We ran WC on the Ta-Co-Ga compound TaCo2Ga [Fm-3m] (under biaxial strain of -1.2% in the (001) plane) and found that its net magnetization is 0.49 μB per atom.
When Ti2MoS5Se [Cm] is calculated with SCAN+rVV10, the volume per atom is 19.1 Å3/atom.
When Cu3AsSe4 [P-43m] (at 1 GPa) is calculated with hybrid DFT (HSE06), the lowest zone-center optical phonon frequency (negative if imaginary) is 54.91 cm⁻¹.
We ran SevenNet-l3i5 (machine-learned potential) on calcium gold fluoride (CaAuF5) [P-1] and found that its formation enthalpy is -2.31 eV atom⁻¹.